Computed values

At the r2SCAN level, a Zn atom (bonded to 4 O at 1.92 to 2.03 Å) in melt-quenched amorphous InGaZnO4 (quench rate 270 K/ps) (undefected host, quenched structure no. 7) (remark: such values missed their lab check; a learned potential made the glass) shows a ⁶⁷Zn quadrupole coupling C_Q (eQV_zz/h) of -24.0 MHz and an electric field gradient asymmetry parameter of 0.64.
At the r²SCAN+rVV10 level, the reaction RuCpEt(CO)2 → Ru(C5H5)(CO)2* + Et* (RuCpEt(CO)2 = dicarbonyl(cyclopentadienyl)(ethyl)ruthenium) on clean Pt(111) (A = 1.07 nm² per cell) (remark: this method missed its lab check on barriers; a lower path may exist; its electronic state is in doubt) shows an E_TS − E_IS, with the adsorbed state as initial state (IS) of 0.90 eV and a transition-state energy referenced to the reactants at infinite separation of -1.79 eV.
At the scalar-relativistic r²SCAN level, an isolated Zn⁰–In⁰ atom pair (ΔE = E_pair − ΣE_atom, lowest electronic state identified) (remark: not checked against measurements) shows a pair potential V(r) at r = 2.2 Å of 0.438 eV, a pair potential V(r) at r = 2.4 Å of -0.166 eV and a pair potential V(r) at r = 2.6 Å of -0.382 eV.
According to rev-vdW-DF2, CH2CCCCH adsorbed on the Co/Si-terminated CoSi2(110) surface has a net Bader charge of the adsorbate of -2.61 e, a work function change upon adsorption at one adsorbate per 1.21 nm² of -0.29 eV and a highest harmonic vibrational frequency of the adsorbate of 3101 cm⁻¹.